Simulation summary

| Crystal | Space group | Method | Density of states within about 0.4 eV of the Fermi energy [states/eV per atom] |
|---|---|---|---|
| cubic OsAl | Pm-3m | LDA | 0.650 |